Computed values

RPBE at r2SCAN's lattice predicts that a substitutional silicon impurity at the hafnium site neighboring a substitutional nitrogen impurity at the oxygen site in baddeleyite-type hafnium oxide (charge -1, at a 4-fold site of O, C1 symmetry, local vibrational mode: the highest of 2, mainly a stretch of O-Si) (remark: its lab check passed, but had no case like this) has a harmonic frequency ω of 836 cm^-1.

rev-vdW-DF2 predicts that the band of the rock of NH2 bonded to Si (mixed with the motion of the slab's own bonds; Si-N stretch of NH2 bonded to Si; 9 modes per cell) on SiO2(101) (α-cristobalite, 4.9 NH2/nm²) (1.6 nm² cell) (remark: such values missed their lab check in r2SCAN+rVV10; one of several forms of this termination) has an intensity-weighted centroid of the harmonic frequencies of 900 cm^-1.

r²SCAN gives C on Si's site next to Ga on Si's site in diamond cubic Si (space group Fd-3m) (charge -1, C3v symmetry, local vibrational mode: the 2nd highest of 2) a harmonic frequency ω of 541 cm^-1, a harmonic wavenumber for a supercell of 64 lattice sites with single-k-point sampling of 542 cm^-1 and a harmonic vibrational wavenumber after ¹²C → ¹³C isotopic substitution of the defect's C of 527 cm^-1.

rev-vdW-DF2 gives the band of the Si-C stretch of CH3 bonded to Si (mixed with the rock of CH3 bonded to Si; bend of NH bonded to two Si; one mode per cell) at the reacting site after the step N-H* + SiMe3Cl → N-SiMe3* + HCl on (0001) surface of β-Si3N4 bearing 6.0 NH2 and 6.0 NH per square nanometer (1.5 nm² cell) (remark: such values missed their lab check in r2SCAN+rVV10; the product may have lower forms; less sure, as it couples to atoms that were held) a harmonic frequency ω of 692 cm^-1.

HSE06-D3(BJ) predicts that the band of the Al-N stretch of NH2 bonded to Al (mixed with the motion of the slab's own bonds; one mode per cell) at the reacting site after the step N-H* + HfCl4 → N-HfCl3* + HCl on saturated AlN(10-10) with one Al–NH2 bond per topmost Al and one N–H bond per topmost N (0.9 nm² cell) (remark: the product may have lower forms) has a harmonic frequency ω of 744 cm^-1.

HSE06 at r2SCAN's lattice predicts that a substitutional carbon impurity at the aluminum site in α-alumina (charge +3, C1 but nearly C3 symmetry, local vibrational mode: the 3rd highest of 3, mostly of atoms other than the defect's C) (remark: its lab check passed, but had no case like this) has a harmonic frequency ω of 1076 cm^-1.

rev-vdW-DF2 gives the band of the Mo-O stretch of O bonded to Mo (one mode per cell) at the reacting site after the step O-H* + MoO2Cl2 → O-MoO2Cl* + HCl on hydroxylated wurtzite ZnO(0001), with 5.6 bridging OH per nm² (1.1 nm² cell) (remark: such values missed their lab check in r2SCAN+rVV10; the slab has an unscreened polarization field; the product may have lower forms) a harmonic frequency ω of 973 cm^-1.

ωB97X-D3(BJ) gives gaseous ReO2F⁻ (doublet, anion of: fluorodioxorhenium) a vibrational wavenumber in the harmonic approximation (mode 1 out of 6, lowest first) of 174 cm^-1, a vibrational wavenumber in the harmonic approximation (mode 2 out of 6, lowest first) of 186 cm^-1, a vibrational wavenumber in the harmonic approximation (mode 3 out of 6, lowest first) of 286 cm^-1, a vibrational wavenumber in the harmonic approximation (mode 4 out of 6, lowest first) of 601 cm^-1, a vibrational wavenumber in the harmonic approximation (mode 5 out of 6, lowest first) of 927 cm^-1 and a vibrational wavenumber in the harmonic approximation (mode 6 out of 6, lowest first) of 1028 cm^-1.

r2SCAN+rVV10 gives the band of the rock of CH3 bonded to N (the lower in wavenumber of 2 such; 3 modes per cell) at the reacting site after the step O-H* + Hf(NEtMe)4 → O-Hf(NEtMe)3* + HNEtMe on 2×1-reconstructed (100) face of germanium with each row consisting of identically oriented OH–Ge–Ge–H dimers (1.3 nm² cell) (remark: the product may have lower forms) an intensity-weighted centroid of the harmonic frequencies of 1125 cm^-1 and a harmonic wavenumber with deuterium substituted for hydrogen of 901 cm^-1.

PBEsol at r2SCAN's lattice gives C on Si's site next to Sc on Si's site in 4H-SiC (space group P63mc) (4H polytype, charge 0, Cs symmetry, local vibrational mode: the 2nd highest of 4) (remark: may lie within the host's longitudinal optical band) a harmonic frequency ω of 990 cm^-1.